Simulation summary

| crystal | space group | system | method | remark | result |
|---|---|---|---|---|---|
| rhombohedral Al2TeSe | R3m, #160 | - | PET-OMat-S+D3(BJ) (machine-learned potential) | - | volume 27.4 Å³ per atom |
| PdNiSi2 | P21/m | Ga substituting for Si (8-fold site), 12.5% Ga | r²SCAN | - | density of states within about 0.4 eV of the Fermi level 0.282 states/eV per atom |
| orthorhombic Ni2GeSi | Pmc21, #26 | - | SevenNet-0 (machine-learned potential) | without LO-TO splitting | highest zone-center phonon 336 cm⁻¹ |
| 4H-germanium | - | substitutional phosphorus impurity (P_Ge) (site 1 of 2), 1 in every 32 substituted | GGA-PBE | - | calculated gap between filled and empty levels 0.000 eV |
| ScAlN2 | - | (11-20)-oriented film, parent-cubic {110} orientation, thickness of about 8 Å, with replacement of the outermost aluminum by indium | HSE | - | calculated band gap 1.21 eV |
| In2GaNAs2 | Imm2 | (100) surface, 7.8 Å film | r²SCAN | doubtful: it includes the strain energy of another functional's geometry | surface energy 0.37 J/m² |
| YNbMo4 | F-43m | neutral Nb-on-Y antisite, 24-atom cell, from the pure elements | GGA-PBE | doubtful: it includes the strain energy of another functional's geometry | formation energy -0.12 eV |
| CsCl-type YCu | - | neutral antisite copper on the yttrium sublattice (Cu_Y), simulation box of 32 atoms | DFT-LDA | - | density of states within about 0.4 eV of the Fermi level 0.733 states/eV per atom |
| orthorhombic Hf3ZrC2N2 | Pmm2, #25 | - | GGA-PBEsol | - | density of states within about 0.4 eV of the Fermi level 0.207 states/eV per atom |
| orthorhombic K3B2TaNb2O12 | Amm2, #38 | - | GGA-PBEsol | - | volume 13.1 Å³ per atom |
| monoclinic Ga2Al4As3Sb3 | Pm, #6 | - | GGA-PBEsol | - | hole mass (harmonic mean over directions) 0.126 m_e; shear modulus (Hill average) 34.05 GPa; Young's modulus (Hill average) 86.00 GPa; Poisson's ratio (Hill average) 0.263; Vickers hardness (empirical estimate) 5.141 GPa; longitudinal speed of sound in a polycrystal 4.854 km/s |
| trigonal Mo2SSe3 | P3m1, #156 | neutral sulfur self-interstitial (S_i), vs. pure elements, 24 atoms/cell | r2SCAN+rVV10 | doubtful: it includes the strain energy of another functional's geometry | formation energy 3.21 eV |
| Cs2HgO2 | I4/mmm | (110) surface, 12.8 Å film | DFT-LDA | - | calculated smallest direct gap 1.898 eV |
| trigonal AuCuSn2(10-10) | P-3m1, #164 | thickness t = 7.3 Å | GGA-PBEsol | - | surface energy 0.86 J/m² |
| vulcanite copper monotelluride | - | neutral tellurium-site vacancy (V_Te), simulation box of 32 atoms | r2SCAN+D3(BJ) | - | density of states within about 0.4 eV of the Fermi level 0.408 states/eV per atom |
| W2MoTe4Se2 | - | sheet | WC | - | electron affinity 3.81 eV |
| rock salt silver bromide | - | neutral silver self-interstitial (Ag_i), Ag-rich limit, 32-atom supercell | GGA-PBEsol | - | formation energy 1.67 eV |
| tetragonal Au2Cu2InSn(100) | I4mm, #107 | thickness t = 6.0 Å | GGA-PBE | - | work function 4.60 eV |
| monoclinic Ni8Al4BiSb3 | Cm, #8 | - | r²SCAN | doubtful: it includes the strain energy of another functional's geometry | energy of mixing from Ni2AlBi and Ni2AlSb in the Pmn21 structure 10.54 meV/atom |
| CoPtNi | I4mm | neutral Pt-on-Ni antisite, 27-atom cell | GGA-PBEsol | - | density of states within about 0.4 eV of the Fermi level 1.156 states/eV per atom; spin polarisation near the Fermi level -54.49 %; net spin moment of the cell 24.97 μB; largest spin moment on one atom 1.848 μB |
| trigonal Zn2SeTe(11-20) | P3m1, #156 | thickness t = 6.1 Å | WC | - | ionization energy 5.63 eV |
| PbSiGe2 | Pmm2 | - | GGA-PBEsol | - | density of states within about 0.4 eV of the Fermi level 0.109 states/eV per atom |
| triclinic Zn6Se3Te2S | P1, #1 | - | GGA-PBEsol | - | longitudinal speed of sound in a polycrystal 4.310 km/s; transverse speed of sound in a polycrystal 2.341 km/s; elastic Debye temperature 280.6 K |
| WMoO4 | - | isolated sheet | TPSS | doubtful: it includes the strain energy of another functional's geometry | formation energy -1.92 eV per atom |